Q: What does GGA-PBEsol give for trigonal Cd4Mg2S3Se3 (space group P3m1, No. 156)?
A: The formation energy is -0.82 eV/atom.

Task: estimate the optB88-vdW result for CdI2-type Te2Ti.
Answer: formation energy -0.73 eV/atom
As measured, it has a formation enthalpy of -50.9 kcal/mol.

Task: estimate the MACE-MPA-0+D3(BJ) (machine-learned potential) result for AsSbSe2Te (space group R3m).
Answer: formation energy -0.14 eV/atom

Task: estimate the RPBE result for Bi2RuFeO6 (space group R3).
Answer: formation energy -0.93 eV/atom